compound; space group; case; measured; functional; remark; result
CuHg2GaSe4; #82; -; -; r²SCAN+rVV10; -; volume 25 Å³ per atom
ErAlGeO5; #55; -; -; HSE06; 4f levels left out; calculated band gap 5.8 eV
FeIrO4; #65; -; -; r2SCAN; -; "density 8.24 g/cm³; energy above competing phases 1 meV/atom; cohesive energy 5.05 eV/atom; states at Fermi level 0.15 per eV per atom"
sinoite (Si2ON2); -; -; -; evGW0 from r²SCAN; -; least direct gap by evGW0 7.97 eV
AgIn2AsSe2; #119; neutral vacancy on the Se sublattice; -; r²SCAN+rVV10; -; change of the net moment by a vacancy 0.00 μB
wolframite-type MnMoO4; #13; neutral vacancy on the O sublattice, O-rich chemical potentials; -; r²SCAN+U; -; formation energy 4.1 eV
(01-2)-oriented Fe7Al12 surface; #2; -; -; r2SCAN; -; surface energy 1.7 J/m²
(110)-oriented cubic BaSnO3 surface; #221; -; -; r²SCAN+rVV10; -; surface energy 1.7 J/m²
α-TeO2; -; spin-restricted; TeO2 (P41212): formation enthalpy = -77.1 kcal/mol (298 K); r2SCAN; -; formation energy -1.1 eV per atom
W3TeO12; #1; -; -; r²SCAN+rVV10; -; bulk modulus 70 GPa
TlBSe3; #9; -; -; evGW0; -; calculated band gap 2.0 eV
Ag2MgSiSe3S; #7; -; -; r2SCAN; -; formation energy -0.7 eV per atom
BaZn2O3; #71; Cl interstitial defect; -; r²SCAN, against HSE06's band edges; -; "defect's donor level, below the conduction-band bottom 1.64 eV; defect's acceptor level, above the valence-band top 1.52 eV; defect's deepest level, from the nearer band edge 1.52 eV"
Hg3SeS2; Cc; -; -; HSE06; -; "calculated least direct gap 0.14 eV; calculated band gap with spin-orbit coupling 0.10 eV"
Al4V2O9; P-3c1; -; -; r²SCAN+U; -; "largest atomic moment 1.53 μB; magnetisation 0.00 T; lead of parallel spins over the best other order -2 meV per magnetic atom"
Hf3Ge2; #127; -; -; r²SCAN+rVV10; -; bulk modulus 146 GPa